DFT results

Crystal; Symmetry; Method; Remark; Computed energy gap [eV]
CsBaPS4; Pnma; HSE06; -; 3.39
tin niobium selenide (SnNb4Se8); C2/m, monoclinic; HSE06; -; 0.00
barium praseodymium uranium arsenide (Ba3Pr2UAs6); C2/m, monoclinic; HSE06; 4f levels left out; 0.96
K3Tb2SbTe6; C2/m; HSE06; 4f levels left out; 2.43